{"formula": "copper", "sg": "Fm-3m", "case": "(100) cleavage with Sc replacing Cu atoms at the fracture plane, 3.92 Sc per nm² or 1 per 4 primitive cells of the plane, neutral cell, cut between atomic planes 1.79 Å apart", "xc": "r2SCAN+rVV10 on r2SCAN geometries", "remark": "not checked against measurements", "rigid ΔW_sep per Sc atom (doped minus pure crystal) [eV]": -0.19, "maximum traction under rigid separation (estimated at the r2SCAN peak-traction opening) [GPa]": 23.4, "relative change in peak traction compared with the pure crystal, estimated at the r2SCAN peak opening [%]": -7.2}